We ran transition-state theory on ωB97M-V//r2SCAN+rVV10 on the reaction O-H* + SiMe2Cl2 → O-SiMe2Cl* + HCl (SiMe2Cl2 = dichlorodimethylsilane) on methylated amorphous SiO₂ as a model for SiOCH, with 2.8 Si–CH₃ nm⁻² and 1.4 OH nm⁻² (1.45 nm² cell, gas at 10 Pa) (remark: r2SCAN+rVV10 missed its lab check on sticking probabilities; one patch of a glass that a learned potential made; the slab may have a lower form) and found that its Arrhenius activation energy of the reaction from the adsorbed state (250 °C) is 1.12 eV, its log10 of the rate constant of the reaction from the adsorbed state in s⁻¹ (250 °C) is 0.8, its log10 of the reverse rate constant in s⁻¹ (250 °C) is -1.3 and its log10 of the reaction probability per collision (250 °C) is -10.5.

We ran r2SCAN with HSE06 band edges on Mn in an interstitial position (Mnᵢ) in α-Si₃N₄ (P31c) (with the pure elements as reservoirs) (remark: a lower state may be missing; not checked against measurements) and found that its formation energy with Fermi level in mid gap is 2.71 eV and its most stable charge with Fermi level in mid gap is 2 e.

We ran DFT-HSE06 on a Ga atom (bonded to 4 O at 1.88 to 2.13 Å and 1 N at 1.95 Å; bonded to the added N; 1.1 Å into the amorphous InGaZnO4 from the interface) at an O vacancy with added N (charge 0; spin moment 1 μB; 0.6 Å into the amorphous InGaZnO4 from the interface) in a stack of non-crystalline Al₂O₃ layer over a non-crystalline InGaZnO₄ underlayer (remark: one small model of the interface) and found that its intrinsic-atomic-orbital (IAO) charge of Ga (ground state) is 1.03 e.

We ran DFT-PBEsol on polar orthorhombic (Pca21) ZrO2 with Ta on 12.5% of the cation sites and N on 6.25% of the anion sites (stress-free, one quasi-random Zr28Ta4O60N4 cell) (remark: not checked against measurements) and found that its mean optical permittivity is 5.89.

We ran HSE06 + Boltzmann transport with a constant relaxation time on NaSn₅ (P4̄2₁m) (r2SCAN structure) (remark: the same calculation in r2SCAN missed its lab check on Hall coefficients for a constant mean free path; so anisotropic that a polycrystal's value can lie far from the mean) and found that its ordinary weak-field Hall coefficient at 295 K (negative if electron-like) (field along a) is -6.41 ×10⁻¹⁰ m³/C, its ordinary weak-field Hall coefficient at 295 K (negative if electron-like) (field along c) is 0.185 ×10⁻¹⁰ m³/C and its ordinary weak-field Hall coefficient at 295 K (negative if electron-like) (averaged over directions) is -4.21 ×10⁻¹⁰ m³/C.

When the gas-phase reaction GaH2(OiPr) → GaH2(OH) + propene is calculated with PBE0-D3(BJ) (remark: not checked against measurements), the reaction enthalpy at 298 K is 67.0 kJ/mol and the reaction entropy at 298 K and 1 bar is 169 J/(mol K).

When the gas-phase reaction GaMe3(OH2) → GaMe3 + H2O is calculated with a collision-limit estimate on ωB97M(2)//PBE0-D3(BJ) (remark: not checked against measurements), the log10 of an upper bound on the high-pressure rate constant in s⁻¹ (200 °C) is 12.2 and the log10 of an upper bound on the high-pressure rate constant in s⁻¹ (300 °C) is 12.9.

When a freestanding 2.94 nm thick membrane with (100) surface orientation, made of Pt (Fm3̄m) (15 atomic layers) is calculated with RPBE on rescaled PBEsol geometries, the density of states at the Fermi level is 2.28 states/(eV atom).

We ran RPBE on r2SCAN+rVV10 geometries on one Pt atom on a suspended graphene membrane with a four-atom pore made by removing one C and the three atoms bonded to it (remark: the same calculation in r2SCAN+rVV10 missed its lab check) and found that its binding energy (at its deepest site, against the free atom, positive if bound) is 3.95 eV and its energy relative to an adatom on the pristine sheet (at its deepest site) is -2.86 eV.

We ran r2SCAN+rVV10 on iron interstitial embedded in the layer of an unsupported 2H-MoTe₂ monolayer (remark: not checked against measurements) and found that its formation energy when neutral (from bcc Fe) is 1.40 eV.

When one impact of a neutral 48 eV Ar atom on (0001) plane of graphite (incident along the normal, on a line that passes 0.08 Å from C at the top and 1.36 Å from C at the top, slab at 0 K, depths below the host's highest atom, negative above it) is calculated with r2SCAN molecular dynamics (remark: one trajectory, not a mean), the depth of the projectile (at 38.5 fs) is -0.15 Å, the depth of the projectile (at 80.7 fs) is -0.20 Å, the depth of the projectile (at 93.7 fs) is -0.77 Å, the depth of the projectile (at 105.2 fs) is -1.47 Å, the depth of the projectile (at 125.3 fs) is -2.76 Å and the depth of the projectile (at 135.3 fs) is -3.41 Å.

When a freestanding 1.12 nm thick membrane with (111) surface orientation, made of RhAl (Pm3̄m) (13 atomic layers, both faces Al-terminated) is calculated with RPBE on rescaled r2SCAN geometries (remark: not checked against measurements), the excess energy over the bulk crystal (0 K, surplus atoms referred to Al metal) is 0.207 eV/atom and the excess energy per nominal surface area (0 K, surplus atoms referred to Al metal) is 1.36 J/m².

We ran r2SCAN ΔSCF on r2SCAN+rVV10 geometries on a C atom (in C2H5Zn; bonded to 3 H and C) of the adsorbed product of the step O-H* + ZnEt2 → O-ZnEt* + C2H6 on a-InGaZnO₄ with OH coverage of 6.9 nm⁻² (coverage 0.86 per nm²) (remark: its lab check passed, but had no case like this; one small patch, and a learned potential made the glass; the surface is metastable, as it has a lower form; the product may have lower forms) and found that its core-level C 1s binding energy (from the vacuum level of the adsorbate-free surface, calibrated to one measured line) is 289.40 eV.

When RuO₃(a) → RuO₂(a) + O(a) on the Ru(0001) surface with a preadsorbed oxygen density of 9.8 atoms/nm² (1.02 nm² cell) is calculated with rev-vdW-DF2, the Ru-O distance in the transition state (breaking bond) is 2.22 Å, the magnitude of the transition state's imaginary frequency (rigid slab) is 219 cm-1, the net Bader charge on the adsorbate in the transition state is -0.88 e and the zero-point correction to the forward barrier is -0.03 eV.

When a C atom (bonded to O and 2 C; C-O 1.31 Å, C-C 1.38 to 1.48 Å) of gaseous trifluoroacetylacetone (enol) (Htfac) (isolated molecule) is calculated with HSE06 ΔSCF on r2SCAN+rVV10 geometries, the core-level C 1s binding energy (from the vacuum level, calibrated to one measured line) is 293.80 eV and the core-level C 1s binding-energy shift (relative to C bonded to 4 H in gaseous CH4) is 2.96 eV.

We ran HSE06 (partly with r2SCAN force constants) + T-matrix and Boltzmann transport on P incorporated on the Hf sublattice (P_Hf) in monoclinic HfO₂ (charge +1, P relaxed off the site, no free-carrier scattering, 1e20 defects/cm³, 300 K, relaxation-time approximation) (remark: the same calculation in r2SCAN missed its lab check on dopants that give free carriers; the defect's scattering is probably a little low; the host's anharmonic force constants fit less well than usual) and found that its phonon frequency (below which 50% of the heat is carried) is 2.1 THz and its phonon mean free path (below which 50% of the heat is carried) is 25 nm.

When As incorporated on the Zn sublattice (As_Zn) in ZnSe (in the growth that favours it most, with chemical potentials relative to the elements of 0 eV for As and -1.47 eV for Zn) is calculated with r2SCAN with HSE06 band edges (remark: not checked against measurements), the formation energy with Fermi level at valence band top (charge +2) is 0.23 eV, the formation energy with Fermi level at valence band top (charge +1) is 0.32 eV, the formation energy with Fermi level at valence band top (charge 0) is 1.96 eV, the formation energy with Fermi level at valence band top (charge -1) is 4.11 eV, the formation energy with Fermi level at valence band top (charge -2) is 6.95 eV and the formation energy with Fermi level in mid gap is 1.53 eV.

We ran ωB97M(2)//ωB97M-V on the gas-phase reaction Sc(iPr-amd)3 + H2O → Sc(OH)(iPr-amd)2 + HiPr-amd (iPr-amd: N,N'-diisopropylacetamidinato) (remark: not checked against measurements; the saddle lies below the separated products; the reactants first form a complex; the barrier from the reactants' complex may be much higher) and found that its activation enthalpy at 298 K (one step, from separated reactants) is -13.0 kJ/mol.

We ran r2SCAN+rVV10 on Y-doped wurtzite GaN with Y on 4.17% of cation sites (stress-free, one quasi-random Ga46Y2N48 cell, uniform polarization reversal through the layered hexagonal structure) (remark: this method missed its lab check; real films switch at far lower fields) and found that its intrinsic coercive field from the path's steepest slope (forward) is 38.8 MV/cm and its intrinsic coercive field from the path's steepest slope (backward) is 38.6 MV/cm.

When the N–Te complex (N_Si–Te_Si) in Si (charge +1, C3v symmetry, atom: the defect's N, with 3 Si as neighbours) is calculated with DFT-r2SCAN, the on-site force constant (stiffest axis, with all other atoms held) is 19.3 eV/Å², the on-site force constant (middle axis, with all other atoms held) is 18.9 eV/Å² and the on-site force constant (softest axis, with all other atoms held) is 6.32 eV/Å².

When a pair of neutral He and Ba atoms in vacuum (lowest electronic state found) is calculated with scalar-relativistic r2SCAN, the energy of the next electron configuration found above the lowest (1.4 Å apart) is 0.10 eV, the energy of the next electron configuration found above the lowest (1.5 Å apart) is 0.13 eV, the energy of the next electron configuration found above the lowest (1.6 Å apart) is 0.15 eV, the energy of the next electron configuration found above the lowest (1.8 Å apart) is 0.20 eV, the energy of the next electron configuration found above the lowest (2 Å apart) is 0.23 eV and the energy of the next electron configuration found above the lowest (2.2 Å apart) is 0.25 eV.

When bond scission in adsorbed CH₃CH₂CH₃ yielding CH₃CH₂CH₂* + H* on the Ni/Si termination of NiSi(010) (Miller indices for b < a < c) is calculated with harmonic transition-state theory on RPBE//rev-vdW-DF2 (remark: the reactant is unbound in this method, so this means little), the log10 of the forward rate constant in s⁻¹ (200 °C) is -3.0, the log10 of the forward rate constant in s⁻¹ (300 °C) is -0.4 and the log10 of the forward rate constant in s⁻¹ (400 °C) is 1.4.

When NH₃-mediated Si–O bond hydrolysis in Si(OH)₃–OSi(OH)₃ (SiO₂ cluster model) in water (3 further explicit waters, etchant at 1 mol/L, associative path) is calculated with ωB97M-V/SMD//B3LYP-D4 (remark: this method missed its lab check), the electronic energy of the reactant complex relative to the separated reactants is -78.1 kJ/mol, the electronic energy of the first transition state relative to the separated reactants (Si-O forms and H transfer) is -33.5 kJ/mol, the electronic energy of the intermediate relative to the separated reactants (adduct) is -60.3 kJ/mol, the electronic energy of the second transition state relative to the separated reactants (Si-O breaks) is -30.1 kJ/mol and the electronic energy of the product complex relative to the separated reactants is -64.4 kJ/mol.

We ran scalar-relativistic r2SCAN on a pair of neutral Mn and As atoms in vacuum (lowest electronic state found, classical scattering by the repulsive part of the potential, Mn striking As at rest, by laboratory energy) (remark: not checked against measurements) and found that its nuclear stopping cross section (at 173 eV) is 314 eV Å², its nuclear stopping cross section (at 520 eV) is 583 eV Å², its nuclear stopping cross section (at 1733 eV) is 1000 eV Å² and its nuclear stopping cross section (at 5200 eV) is 1520 eV Å².

We ran rev-vdW-DF2 on AlH(CH3) adsorbed on Al-terminated RuAl(100) precovered with 16.7 O per nm² (1.07 nm² cell) (remark: the surface itself rearranges; the layer rearranges into a lower form than its reference; an adsorbed state may be short-lived) and found that its shortest bond from adsorbate Al to surface Al is 3.15 Å, its Al-C bond length within the adsorbate is 1.97 Å, its longest C-H bond length within the adsorbate is 1.11 Å and its Al-H bond length within the adsorbate is 1.59 Å.

When the reaction ScCp3* → Sc(cyclo[CCHCHCHCH])Cp2* + H* on Al/Sc-terminated Al3Sc(111) is calculated with harmonic transition-state theory on RPBE//rev-vdW-DF2 (remark: the surface itself rearranges; a lower path, on which other bonds change too, may exist), the log10 of the backward rate constant in s⁻¹ (300 °C, per site at unit coverages) is 3.5.

We ran B3LYP-D4/C-PCM with no outer waters on [Au(NO₃)(H₂O)₃]²⁺(aq) (square planar, singlet, ligand bound by 1 O; ligand, in any protonation state: nitrate) and found that its bond length from Au to the ligand's O is 1.979 Å, its shortest bond length from Au to water is 2.019 Å and its longest bond length from Au to water is 2.041 Å.

When Al(CH₃)₂(a) + MoF₆(a) → Al(CH₃)₂F(a) + MoF₅(a) on a Mo(110) surface is calculated with harmonic transition-state theory on r2SCAN+rVV10//rev-vdW-DF2 (remark: the same calculation in rev-vdW-DF2 missed its lab check on barriers; an adsorbed state has a lower form, perhaps behind a barrier; only an estimate, as no saddle converged), the log10 of the forward rate constant in s⁻¹ (200 °C, per site at unit coverages) is 13.0, the log10 of the forward rate constant in s⁻¹ (300 °C, per site at unit coverages) is 13.1 and the log10 of the forward rate constant in s⁻¹ (400 °C, per site at unit coverages) is 13.1.

When the reaction HCOO* → CO2* + H* on Co(0001) is calculated with harmonic transition-state theory on optB88-vdW//rev-vdW-DF2 (remark: the same calculation in rev-vdW-DF2 missed its lab check on barriers), the log10 of the forward rate constant in s⁻¹ (200 °C) is 3.9, the log10 of the forward rate constant in s⁻¹ (300 °C) is 5.5, the log10 of the forward rate constant in s⁻¹ (400 °C) is 6.6 and the log10 of the backward rate constant in s⁻¹ (300 °C, per site at unit coverages) is 5.2.

We ran r2SCAN+rVV10 on GeMe4 adsorbed on hydroxylated α-Al2O3(0001), with 15.3 bridging OH per nm² (coverage 0.73 per nm², intact) and found that its net Bader charge on the adsorbate is 0.00 e and its vacuum level shift on adsorption is 0.07 eV.

We ran r2SCAN+rVV10 on wurtzite AlN with La on 33.3% of the cation sites ((0001) film at 0% biaxial strain, one quasi-random Al32La16N48 cell, single domain) and found that its clamped-ion piezoelectric constant e33 is -0.74 C/m², its internal-strain part of the piezoelectric constant e33 is 1.89 C/m² and its clamped-ion elastic constant C33 is 337 GPa.

When the gas-phase dissociative ionization e⁻ + BCl2(OPh) → BCl2⁺ + OPh + 2 e⁻ is calculated with PBE0-D3(BJ)//ωB97X-D3(BJ) (remark: not checked against measurements), the thermochemical threshold energy at 0 K is 12.18 eV.